{"compound": "InGaZnO4 in the amorphous phase", "system": "O atom (bonded to 1 Ga and 2 Zn; to 1 In, 1 Ga and 2 Zn without the defect; 3.00 Å from the defect) at an O vacancy (charge +2; the missing O was bonded to 1 Ga and 2 Zn; nearest metals Zn at 2.2 Å, Ga at 2.5 Å, Zn at 2.8 Å, Ga at 3.1 Å and Ga at 3.5 Å)", "method": "r²SCAN", "remark": "such values missed their lab check; a learned potential made the glass", "quadrupole coupling C_Q of ¹⁷O [MHz]": 4.92, "field-gradient asymmetry η": 0.80}
{"compound": "amorphous HfO2 with 6.7 OH/nm²", "system": "reaction O-H* + HfCl4 → O-HfCl3* + HCl at a full inhibitor layer of iodoethane (bound by EtI → C2H5* + I*; 1.7 per nm²), 1.19 nm² supercell, gas pressure 10 Pa", "method": "transition-state theory on rev-vdW-DF2//r2SCAN+rVV10", "remark": "not checked against measurements; one patch of a glass that a learned potential made; with estimated vibrations", "log10 of the net rate per site in s⁻¹, ignoring competing reactions (150 °C)": 1.3, "log10 of the net rate per site in s⁻¹, ignoring competing reactions (250 °C)": 2.6, "log10 of the net rate per site in s⁻¹, ignoring competing reactions (350 °C)": 2.0}